{"compound": "rhombohedral Ag5Ti2", "space_group": "R-3m", "system": "pressure: 6 GPa", "method": "DFT (r2SCAN)", "volumetric strain [%]": -4.880}
{"compound": "tetragonal Cu2GaInS4", "space_group": "I-42m", "system": "pressure: 4.5 GPa", "method": "hybrid DFT (HSE06)", "volumetric strain [%]": -6.402}
{"compound": "tetragonal Bi2FeO6Ru", "space_group": "P4/mmm", "system": "pressure: 20 GPa", "method": "DFT (r2SCAN)", "volumetric strain [%]": -8.427}
{"compound": "tetragonal Al2Nb3", "space_group": "P4/mbm", "system": "pressure: 5 GPa", "method": "DFT (r2SCAN)", "volumetric strain [%]": -2.806}